DFT results

r²SCAN gives TiSi2 (Strukturbericht C54), (131) twin boundary, W on Si site (substituting on the most compressed Si site, one solute atom per 0.73 nm², with a the shortest axis and c the longest) (remark: not checked against measurements) a segregation energy from a substitutional site in bulk TiSi2 (negative if bound) of -0.48 eV.
r²SCAN+rVV10 gives a gain peak (mostly the antisymmetric deformation of CH3 bonded to N) in the infrared difference spectrum (after less before, reacting groups only, field normal to the surface, 20 cm-1 line width) of the step SiMe3* → SiMe2* + Me* (earlier: SiMe3(NMe2) dissociates at its bond to NMe2) on uncovered (111) face of iridium (1.0 nm² per periodic cell) (remark: such values missed their lab check in r2SCAN+rVV10; the product may have lower forms) a harmonic wavenumber of 1462 cm-1.
optB88-vdW//rev-vdW-DF2 predicts that the reaction WCl5(g) + 5/2 chd(g) → W(s) + 5/2 C6H6(g) + 5 HCl(g) (chd: 1,3-cyclohexadiene) (remark: this method missed its lab check, putting depositions too far uphill) has an electronic reaction energy of 0.51 eV, a reaction free energy with each gas at 1 bar (200 °C) of -2.33 eV, a reaction free energy with each gas at 1 bar (300 °C) of -2.82 eV and a reaction free energy with each gas at 1 bar (400 °C) of -3.32 eV.
HSE gives a pair made of O-site N and O-site F in zircon-type ZrSiO4 (charge +1, spin 1/2, about Cs symmetry, nucleus: O with 1 Si at 1.63 Å and 2 Zr at 2.12 to 2.30 Å, 2.78 Å from the atom with the most spin, mean of 2 alike) an isotropic ¹⁷O hyperfine coupling a of -10.2 MHz, an axial ¹⁷O hyperfine coupling b (A∥ = a + 2b) of -4.47 MHz, a quadrupole coupling eQVzz/h of ¹⁷O of -2.72 MHz, a field-gradient asymmetry η of 0.89, a net spin on the atom (in its Voronoi cell) of 0.025 electrons and a net s spin on the atom (in its PAW sphere) of 0.001 electrons.